Al_Ga or Al_In at the In0.5Ga0.5P/GaAs(001) interface (impurity sheet density 1.56×10¹⁴ cm⁻²) was studied in HSE06, where its energy relative to the main interface site (in place of Ga, in the interior of GaAs) equals 0.10 eV, its energy relative to the main interface site (in place of In, in the first atomic layer of In0.5Ga0.5P) equals 0.01 eV, its energy relative to the main interface site (in place of Ga, in the first atomic layer of In0.5Ga0.5P) equals 0.00 eV and its energy relative to the main interface site (in place of Ga, in the interior of In0.5Ga0.5P) equals -0.07 eV.
Within r²SCAN, nitrogen replacing silicon at the interface between NiSi(001) and Si(001) (impurity sheet density 1.12×10¹⁴ cm⁻²) (remark: another sort of site lies lower; a nearly equal site gives another shift; the contact is strongly strained; an idealized interface; this method failed its lab check) is found to have an energy relative to the main interface site (as an interstitial, in the interface) of -0.29 eV, an energy relative to the main interface site (in place of Ni, in the interior of NiSi) of 1.66 eV and an energy relative to the main interface site (in place of Si, in the interior of NiSi) of 4.07 eV.
Within r²SCAN, Sb in place of Si at the interface of NiSi2(111) on Si(111), type A (1.95×10¹⁴ per cm²) (remark: a nearly equal site gives another shift; a lone dopant may differ; an idealized interface; this method failed its lab check) is found to have an energy relative to the main interface site (in place of Si, in the interior of Si) of 0.56 eV, an energy relative to the main interface site (in place of Si, in the sixth atomic layer of Si) of 0.48 eV, an energy relative to the main interface site (in place of Si, in the third atomic layer of Si) of 0.33 eV, an energy relative to the main interface site (in place of Si, in the second atomic layer of Si) of 0.10 eV, an energy relative to the main interface site (in place of Si, in the first atomic layer of Si) of 0.09 eV and an energy relative to the main interface site (in place of Si, in the first atomic layer of NiSi2) of 0.00 eV.
Bi incorporated on Ge or Si sites at the boundary between the Si0.75Ge0.25 layer and the underlying Si(110) (impurity sheet density 1.19×10¹⁴ cm⁻²) was studied in r²SCAN (remark: the alloy is an ordered stand-in), where its energy relative to the main interface site (in place of Si, in the interior of Si0.75Ge0.25) equals 0.04 eV and its energy relative to the main interface site (in place of Ge, in the interior of Si0.75Ge0.25) equals 0.01 eV.
CoSi2(001)/Si0.5Ge0.5(001) interface with interstitial H (impurity sheet density 1.62×10¹⁴ cm⁻²) was studied in HSE06 (remark: a nearly equal site gives another shift; the contact is strongly strained; an idealized interface; the same calculation in r2SCAN failed its lab check), where its energy relative to the main interface site (as an interstitial, in the interior of Si0.5Ge0.5) equals 1.19 eV, its energy relative to the main interface site (as an interstitial, in the interface) equals 0.00 eV and its energy relative to the main interface site (as an interstitial, in the interior of CoSi2) equals -0.28 eV.
S substituting for C at the Mo(110)/4H-SiC(0001) interface (impurity sheet density 1.22×10¹⁴ cm⁻²) was studied in r²SCAN (remark: a lone dopant may differ; an idealized interface; this method failed its lab check on Si and Ge), where its energy relative to the main interface site (in place of C, in the interior of 4H-SiC) equals 3.93 eV, its energy relative to the main interface site (in place of C, in the sixth atomic layer of 4H-SiC) equals 2.98 eV, its energy relative to the main interface site (in place of C, in the fourth atomic layer of 4H-SiC) equals 1.86 eV and its energy relative to the main interface site (in place of C, in the second atomic layer of 4H-SiC) equals 0.00 eV.
Within HSE06, Mn in place of Ga or In at the interface of In0.25Ga0.75N on GaN(0001) (2.85×10¹⁴ per cm²) (remark: a nearly equal site gives another shift) is found to have an energy relative to the main interface site (in place of Ga, in the second atomic layer of In0.25Ga0.75N) of 0.00 eV and an energy relative to the main interface site (in place of Ga, in the interior of In0.25Ga0.75N) of -0.03 eV.
Within r²SCAN, Be_Al or Be_Ga at the AlN/GaN(0001) interface (impurity sheet density 2.85×10¹⁴ cm⁻²) is found to have an energy relative to the main interface site (in place of Ga, in the interior of GaN) of 0.04 eV, an energy relative to the main interface site (in place of Ga, in the fifth atomic layer of GaN) of 0.01 eV, an energy relative to the main interface site (in place of Ga, in the third atomic layer of GaN) of 0.00 eV, an energy relative to the main interface site (in place of Ga, in the first atomic layer of GaN) of 0.02 eV, an energy relative to the main interface site (in place of Al, in the second atomic layer of AlN) of 0.21 eV and an energy relative to the main interface site (in place of Al, in the interior of AlN) of 0.43 eV.
N in place of Si at the interface of CoSi2(111) on Si(111), type A (1.95×10¹⁴ per cm²) was studied in r²SCAN (remark: another sort of site lies lower; the contact is strongly strained; an idealized interface; this method failed its lab check), where its energy relative to the main interface site (as an interstitial, in the interface) equals -0.96 eV, its energy relative to the main interface site (in place of Si, in the interior of CoSi2) equals 2.15 eV and its energy relative to the main interface site (as an interstitial, in the interior of CoSi2) equals 0.52 eV.
Cl as an interstitial at the interface of Ge on Si0.25Ge0.75(001) (1.59×10¹⁴ per cm²) was studied in HSE06 (remark: another sort of site lies lower; the alloy is an ordered stand-in), where its energy relative to the main interface site (as an interstitial, in the interior of Si0.25Ge0.75) equals 0.03 eV, its energy relative to the main interface site (as an interstitial, in the interface) equals 0.00 eV and its energy relative to the main interface site (as an interstitial, in the interior of Ge) equals 0.18 eV.
Cd_Al or Cd_Ga at the Al0.25Ga0.75As/GaAs(001) interface (impurity sheet density 1.56×10¹⁴ cm⁻²) was studied in HSE06, where its energy relative to the main interface site (in place of Ga, in the interior of GaAs) equals -0.01 eV, its energy relative to the main interface site (in place of Ga, in the first atomic layer of GaAs) equals 0.00 eV, its energy relative to the main interface site (in place of Ga, in the second atomic layer of Al0.25Ga0.75As) equals 0.00 eV and its energy relative to the main interface site (in place of Ga, in the interior of Al0.25Ga0.75As) equals 0.02 eV.
Within HSE06, Pt_Ti at the C49-TiSi2(010)/Si0.5Ge0.5(001) interface (impurity sheet density 1.62×10¹⁴ cm⁻²) (remark: another sort of site lies lower; an idealized interface; the same calculation in r2SCAN failed its lab check) is found to have an energy relative to the main interface site (in place of Ge, in the first atomic layer of Si0.5Ge0.5) of -0.52 eV, an energy relative to the main interface site (in place of Ti, in the second atomic layer of C49-TiSi2) of 0.00 eV and an energy relative to the main interface site (in place of Ti, in the interior of C49-TiSi2) of 2.16 eV.
Within r²SCAN, an interfacial Cd impurity occupying the Al, Ga or In site in the In0.5Al0.5P-on-In0.5Ga0.5P(001) heterostructure (impurity sheet density 1.55×10¹⁴ cm⁻²) is found to have an energy relative to the main interface site (in place of In, in the interior of In0.5Ga0.5P) of 0.12 eV, an energy relative to the main interface site (in place of Ga, in the interior of In0.5Ga0.5P) of -0.03 eV, an energy relative to the main interface site (in place of Ga, in the eighth atomic layer of In0.5Ga0.5P) of -0.03 eV, an energy relative to the main interface site (in place of In, in the fourth atomic layer of In0.5Ga0.5P) of 0.14 eV, an energy relative to the main interface site (in place of Ga, in the fourth atomic layer of In0.5Ga0.5P) of 0.00 eV and an energy relative to the main interface site (in place of Ga, in the second atomic layer of In0.5Ga0.5P) of 0.01 eV.
Within HSE06, As substituting for P at the Au(001)/InP(001) interface (impurity sheet density 1.43×10¹⁴ cm⁻²) (remark: an idealized interface; the same calculation in r2SCAN failed its lab check on Si and Ge) is found to have an energy relative to the main interface site (in place of P, in the interior of InP) of 0.06 eV, an energy relative to the main interface site (in place of P, in the fourth atomic layer of InP) of 0.05 eV and an energy relative to the main interface site (in place of P, in the second atomic layer of InP) of 0.00 eV.
N_(Ge,Si) at the NiSi0.5Ge0.5(10-1)/Si0.5Ge0.5(111) interface (impurity sheet density 1.88×10¹⁴ cm⁻²) was studied in HSE06 (remark: another sort of site lies lower; a nearly equal site gives another shift; an idealized interface; the same calculation in r2SCAN failed its lab check), where its energy relative to the main interface site (in place of Si, in the interior of Si0.5Ge0.5) equals 1.79 eV, its energy relative to the main interface site (in place of Si, in the third atomic layer of Si0.5Ge0.5) equals 1.53 eV, its energy relative to the main interface site (as an interstitial, in the interface) equals -0.77 eV, its energy relative to the main interface site (in place of Ge, in the first atomic layer of NiSi0.5Ge0.5) equals 0.00 eV and its energy relative to the main interface site (in place of Ge, in the interior of NiSi0.5Ge0.5) equals 3.31 eV.
Sc substituting for W at the WSi2(110)/Si(001) interface (impurity sheet density 1.12×10¹⁴ cm⁻²) was studied in r²SCAN (remark: another sort of site lies lower; a lone dopant may differ; an idealized interface; this method failed its lab check), where its energy relative to the main interface site (as an interstitial, in the interior of Si) equals 2.24 eV, its energy relative to the main interface site (as an interstitial, in the interface) equals -1.37 eV, its energy relative to the main interface site (in place of W, in the second atomic layer of WSi2) equals 0.00 eV and its energy relative to the main interface site (in place of W, in the interior of WSi2) equals 0.78 eV.
As in place of Ge or Si at the interface of NiSi0.5Ge0.5(010) on Si0.5Ge0.5(001) (1.62×10¹⁴ per cm²) was studied in r²SCAN (remark: a nearly equal site gives another shift; an idealized interface; this method failed its lab check), where its energy relative to the main interface site (in place of Si, in the interior of Si0.5Ge0.5) equals 0.74 eV, its energy relative to the main interface site (in place of Ge, in the interior of Si0.5Ge0.5) equals 0.67 eV, its energy relative to the main interface site (in place of Ge, in the seventh atomic layer of Si0.5Ge0.5) equals 0.54 eV, its energy relative to the main interface site (in place of Si, in the third atomic layer of Si0.5Ge0.5) equals 0.18 eV, its energy relative to the main interface site (in place of Si, in the second atomic layer of Si0.5Ge0.5) equals 0.03 eV and its energy relative to the main interface site (in place of Ge, in the first atomic layer of Si0.5Ge0.5) equals 0.00 eV.
Sc in place of Ti at the interface of Ti3SiC2(0001) on 4H-SiC(0001) (3.05×10¹⁴ per cm²) was studied in HSE06 (remark: an idealized interface; the same calculation in r2SCAN failed its lab check on Si and Ge), where its energy relative to the main interface site (in place of Ti, in the first atomic layer of Ti3SiC2) equals 0.00 eV and its energy relative to the main interface site (in place of Ti, in the interior of Ti3SiC2) equals -0.10 eV.
Sc3Si5(11-20)/Si(001) interface with Ge substituted for Si (impurity sheet density 1.12×10¹⁴ cm⁻²) was studied in HSE06 (remark: an idealized interface; the same calculation in r2SCAN failed its lab check), where its energy relative to the main interface site (in place of Si, in the interior of Si) equals 0.21 eV, its energy relative to the main interface site (in place of Si, in the third atomic layer of Si) equals 0.18 eV, its energy relative to the main interface site (in place of Si, in the first atomic layer of Si) equals 0.00 eV, its energy relative to the main interface site (in place of Si, in the first atomic layer of Sc3Si5) equals -0.01 eV and its energy relative to the main interface site (in place of Si, in the interior of Sc3Si5) equals 0.16 eV.
Within r²SCAN, F as an interstitial at the interface of TiN(111) on 4H-SiC(0001) (3.05×10¹⁴ per cm²) (remark: the contact is strongly strained; an idealized interface; this method failed its lab check on Si and Ge) is found to have an energy relative to the main interface site (as an interstitial, in the interior of 4H-SiC) of 1.67 eV, an energy relative to the main interface site (as an interstitial, in the interface) of 0.00 eV and an energy relative to the main interface site (as an interstitial, in the interior of TiN) of 1.18 eV.
Ti5Si3(10-11)/Si(001) interface with C substituted for Si (impurity sheet density 1.69×10¹⁴ cm⁻²) was studied in r²SCAN (remark: another sort of site lies lower; the contact is strongly strained; a lone dopant may differ; an idealized interface; this method failed its lab check), where its energy relative to the main interface site (in place of Si, in the interior of Ti5Si3) equals 1.10 eV and its energy relative to the main interface site (as an interstitial, in the interior of Ti5Si3) equals -2.26 eV.
Mn_Ga or Mn_In at the In0.5Ga0.5P/GaAs(001) interface (impurity sheet density 1.56×10¹⁴ cm⁻²) was studied in HSE06, where its energy relative to the main interface site (in place of Ga, in the interior of GaAs) equals 0.20 eV, its energy relative to the main interface site (in place of Ga, in the first atomic layer of In0.5Ga0.5P) equals 0.00 eV and its energy relative to the main interface site (in place of Ga, in the interior of In0.5Ga0.5P) equals 0.11 eV.
Within r²SCAN, TiSi(101)/Si(001) interface with B substituted for Si (impurity sheet density 1.69×10¹⁴ cm⁻²) (remark: a lone dopant may differ; an idealized interface; this method failed its lab check) is found to have an energy relative to the main interface site (in place of Si, in the interior of Si) of 0.70 eV, an energy relative to the main interface site (in place of Si, in the seventh atomic layer of Si) of 0.59 eV, an energy relative to the main interface site (in place of Si, in the third atomic layer of Si) of 0.36 eV, an energy relative to the main interface site (in place of Si, in the second atomic layer of Si) of 0.18 eV, an energy relative to the main interface site (in place of Si, in the first atomic layer of Si) of 0.00 eV and an energy relative to the main interface site (in place of Si, in the second atomic layer of TiSi) of 0.27 eV.
Within r²SCAN, O as an interstitial at the interface of CoSi2(110) on Si(110) (1.59×10¹⁴ per cm²) (remark: the contact is strongly strained; an idealized interface; this method failed its lab check) is found to have an energy relative to the main interface site (as an interstitial, in the interior of Si) of 0.07 eV, an energy relative to the main interface site (as an interstitial, in the interface) of 0.00 eV, an energy relative to the main interface site (as an interstitial, in the interior of CoSi2) of 1.42 eV and an energy relative to the main interface site (in place of Co, in the interior of CoSi2) of 1.37 eV.